First-principles data

Q: What does PBEsol give for gallia (C2/m) (β-Ga2O3 structure, b < c < a, β = 104°, uniaxial tensile stress along [001])?
A: The Cauchy stress at 1% tensile strain is 2.07 GPa, the Cauchy stress at 2.5% tensile strain is 5.18 GPa, the Cauchy stress at 5% tensile strain is 9.77 GPa, the Cauchy stress at 6.2% tensile strain is 11.5 GPa, the Cauchy stress at 6.6% tensile strain is 11.9 GPa and the Cauchy stress at 7.1% tensile strain is 12.2 GPa.

Q: What does PBEsol give for ruthenium metal (P6_3/mmc) (constant hydrostatic P = 4 GPa, tension ∥ [0001], other σ_ij relaxed, σ and ε referenced to the state under P alone) (remark: past the first instability in r2SCAN)?
A: The Cauchy stress at 25% tensile strain is 56.3 GPa.

Task: estimate the RPBE result for aluminium oxide (R-3c) (corundum phase, strained along the (0001) normal, zero transverse strain) (remark: past the first instability in r2SCAN).
Answer: Cauchy stress at 15% tensile strain 49.2 GPa, Cauchy stress at 16.9% tensile strain 50.3 GPa, Cauchy stress at 17.6% tensile strain 50.2 GPa, Cauchy stress at 18% tensile strain 50.0 GPa, Cauchy stress at 18.8% tensile strain 49.1 GPa and Cauchy stress at 19.5% tensile strain 47.7 GPa

Task: estimate the RPBE result for cobalt aluminide (Pm-3m) (tensile loading in the [111] direction, uniaxial stress state).
Answer: Cauchy stress at 1% tensile strain 3.07 GPa, Cauchy stress at 2.5% tensile strain 7.14 GPa, Cauchy stress at 5% tensile strain 12.7 GPa, Cauchy stress at 7.5% tensile strain 17.0 GPa, Cauchy stress at 10% tensile strain 20.1 GPa and Cauchy stress at 12.5% tensile strain 22.5 GPa

Q: What does r2SCAN give for a periodically ordered alloy containing 1 Y_Al per 4 Al lattice sites in aluminum nitride (P6_3mc) (wurtzite-type, uncharged Al3YN4 cell in space group P3m1 with full (0001) monolayers of Y, [0001] tensile loading with all other stresses relaxed to zero)?
A: The Cauchy stress at 1% tensile strain is 2.75 GPa, the Cauchy stress at 2.5% tensile strain is 7.06 GPa, the Cauchy stress at 5% tensile strain is 14.3 GPa, the Cauchy stress at 7.5% tensile strain is 21.2 GPa, the Cauchy stress at 10% tensile strain is 26.8 GPa and the Cauchy stress at 12.5% tensile strain is 30.7 GPa.

Task: estimate the RPBE result for Al (Fm-3m) (in tension along [221], other stresses relaxed).
Answer: Cauchy stress at 1% tensile strain 0.78 GPa, Cauchy stress at 2.5% tensile strain 1.85 GPa, Cauchy stress at 5% tensile strain 3.38 GPa, Cauchy stress at 7.5% tensile strain 4.47 GPa, Cauchy stress at 10% tensile strain 5.06 GPa and Cauchy stress at 12.5% tensile strain 5.21 GPa

Task: estimate the RPBE result for gallium(III) phosphide (F-43m) (tensile loading in the [111] direction, uniaxial stress state).
Answer: Cauchy stress at 1% tensile strain 1.42 GPa, Cauchy stress at 2.5% tensile strain 3.47 GPa, Cauchy stress at 5% tensile strain 6.58 GPa, Cauchy stress at 7.5% tensile strain 9.18 GPa, Cauchy stress at 10% tensile strain 11.1 GPa and Cauchy stress at 12.5% tensile strain 12.3 GPa

Q: What does r2SCAN give for zirconium oxide (P4_2/nmc) (tetragonal structure, in tension along [001], other stresses relaxed) (remark: past the first instability in r2SCAN)?
A: The Cauchy stress at 5% tensile strain is 10.9 GPa, the Cauchy stress at 7.5% tensile strain is 14.0 GPa, the Cauchy stress at 10% tensile strain is 16.1 GPa, the Cauchy stress at 12.5% tensile strain is 17.6 GPa, the Cauchy stress at 15% tensile strain is 17.9 GPa and the Cauchy stress at 17.5% tensile strain is 18.1 GPa.